Computed values

amorphous InGaZnO4 (cooled at 270 K/ps), O atom (bonded to 1 In, 1 Ga and 1 Zn; 2.71 Å from the defect) at interstitial H (charge +1; as a hydroxyl; nearest metals Zn at 2.4 Å, Zn at 2.5 Å, Ga at 2.6 Å, In at 2.8 Å and Zn at 2.8 Å) | r²SCAN (remark: not checked against measurements; a learned potential made the glass; includes a lasting rearrangement of the glass; without the cell's charged background, about 0.2 eV higher per unit of positive charge; with the core hole its sign may differ) | O 1s XPS binding energy shift (initial-state approximation) referenced to the mean of all O sites in the defect-free film: 0.07 eV | initial-state O 1s core-level shift (CLS) from the same atom's binding energy in the pristine structure: 0.16 eV